single Ti atom adsorbed on Al(111) at a biaxial strain of −3% by r2SCAN+rVV10 (remark: functionals disagree on its spin) → distance to the nearest Al atom (at the easiest hop's saddle) 2.43 Å, height above the clean surface's outermost atom (at the easiest hop's saddle) 1.86 Å, magnitude of its Hirshfeld spin moment (at the easiest hop's saddle) 1.82 μB